DFT results

- ScGa3Al2 (Cmmm): r2SCAN meta-GGA formation enthalpy -0.26 eV/atom
- InSc3Cu3Ba3O12 (#23): r²SCAN shifted to the HSE06 gap direct absorption onset at α = 1 μm⁻¹ 3.88 eV, calculated absorption onset energy minus bandgap 0.85 eV, direct absorption onset at α = 10 μm⁻¹ 3.96 eV, α at 589 nm (direct transitions only) 0.00 per μm, ideal PCE at 0.5 μm absorber thickness (direct transitions only) 0.1 %
- BaBi2Nb2O9 (barium bismuth niobate) (#36): r2SCAN meta-GGA Nb 4d PDOS per atom integrated over occupied states 2.6, VBM-referenced center of mass of the occupied Nb 4d partial DOS -3.52 eV, O 2p PDOS per atom integrated over occupied states 5.0, VBM-referenced center of mass of the occupied O 2p partial DOS -2.14 eV
- NiLa3Ge2 (#62): r2SCAN meta-GGA La 5d PDOS per atom integrated over occupied states 2.1, EF-referenced center of mass of the occupied La 5d partial DOS -1.92 eV, La 4f PDOS per atom integrated over occupied states 0.2, EF-referenced center of mass of the occupied La 4f partial DOS -1.34 eV, Ni 3d PDOS per atom integrated over occupied states 8.8, EF-referenced center of mass of the occupied Ni 3d partial DOS -1.85 eV
- ZnSrB2O5 (#5): r2SCAN meta-GGA energy above hull (E_hull) 23 meV/atom, atomisation energy per atom 5.93 eV/atom, ρ_calc 3.97 g/cc
- BaCaHfZrO6 (F-43m): r2SCAN meta-GGA ρ_calc 6.33 g/cc
- InPt2Y5 (#140): r2SCAN meta-GGA incompressibility K 65.0 GPa
- Ag2O3 (silver(III) oxide) (#43): r2SCAN meta-GGA modulus of rigidity (G) 38.8 GPa, modulus of elasticity in tension 102 GPa, Poisson ratio (ν) 0.32, ρ_calc 7.00 g/cc, incompressibility K 84.1 GPa, A^U 1.9; vs measured: density 7.084 g/cm³
- Zn2Ba3P4 (#12): HSE06 hybrid DFT calculated band gap 0.18 eV
- PtPdGe4 (#30): r2SCAN meta-GGA volume-normalized absorption cross section of a small nanosphere in water (400–700 nm) 11 μm²/μm³, volume-normalized absorption cross section of a small nanosphere in water (700–1350 nm) 3.8 μm²/μm³
- Pt5GeAs (#123): r2SCAN meta-GGA mean atomic volume 16.0 Å³/atom
- LiMnSO4F (#2): r²SCAN+U shifted to the HSE06 gap direct absorption onset at α = 1 μm⁻¹ 6.55 eV, calculated absorption onset energy minus bandgap 0.58 eV, direct absorption onset at α = 10 μm⁻¹ 8.14 eV, α at 589 nm (direct transitions only) 0.00 per μm, ideal PCE at 0.5 μm absorber thickness (direct transitions only) 0.0 %